Simulation summary

| crystal | space group | system | functional | result | observed |
|---|---|---|---|---|---|
| C3 Ge1 Sn4 | P3m1, no. 156 | - | rVV10 | density of states within about 0.2 eV of the Fermi level 0.244 states/eV per atom | - |
| Al2 O3 | R-3, no. 148 | uniaxial [0001] strain of -1% | GW (G₀W₀@PBE) | calculated band gap 8.60 eV | unstrained Al2 O3 (phase not stated): band gap 9.0 eV (bulk) |